Calculated properties

Pt2S2Se6SnTi (Cm, monoclinic)
functional: rev-vdW-DF2
energy of mixing from SnPtSSe3 and TiPtSSe3 in the C2/m structure: 25.77 meV/atom